Within DFT-LDA, IrIn$_{6}$ [P4/mmm] (-3% (001) biaxial strain) is found to have a N(E) within ~0.2 eV of E$_{F}$ of 0.469 states/eV per atom. Within DFT-LDA, TaNb$_{2}$S$_{6}$H$_{3}$ [Cm] is found to have a calculated lowest direct band-gap energy E$_{dir}$ of 1.602 eV. Within HSE, AgSn$_{2}$ [Fm-3m] (biaxially strained by +1.6% in the (111) plane, cell otherwise fixed) (remark: without LO-TO splitting) is found to have a maximum zone-center phonon frequency (no LO-TO splitting) of 110 cm-1. Within GGA-PBEsol, BaSrHgSb$_{2}$ [Cmc2$_{1}$] is found to have a formation energy per atom of -0.88 eV/atom. Ag$_{3}$Sc$_{2}$InSe$_{6}$ [C2/m] was studied in HSE, where its formation energy per atom equals -0.98 eV/atom. SrAuZnSi$_{2}$ [F222] was studied in DFT-LDA, where its calculated E$_{gap}$ equals 0.00 eV. Within PET-OMAD-S (machine-learned potential), InAl$_{2}$Sb$_{3}$ [Imm2] is found to have a Θ$_{D}$ (elastic) of 237.9 K. Cd$_{3}$MgSTe$_{3}$ [P3m1] was studied in GGA-PBEsol, where its conduction-band effective mass equals 0.11 m₀.